Computed values

compound, symmetry, case, method, energy relative to the unstrained cell [meV/atom], "mean in-plane stress, positive in tension [GPa]"
AlInB2Sb4, P-4m2, "+2% biaxial strain in the (110) plane, other dimensions held", PET-OMat-S (machine-learned potential), 8.280, 2.524